DFT (PBEsol) run on c-Si, (111) surface, 9.4 Å layer with hydrogen surface passivation finished: distance between the slab's top and bottom atomic planes, not counting H = 7.008 angstrom, smallest separation between two non-hydrogen atoms = 2.347 angstrom
DFT (PBE) run on wurtzite SiGe, (10-10) surface, 6.8 Å layer with hydrogen surface passivation finished: distance between the slab's top and bottom atomic planes, not counting H = 4.473 angstrom, smallest separation between two non-hydrogen atoms = 2.407 angstrom